DFT results

In4TeS3 [Fmm2] by r2SCAN-L (remark: doubtful: the cell and its end members may not have kept one structure) -> InTe–InS mixing energy (I4/mcm endmembers as reference) 23.71 meV/atom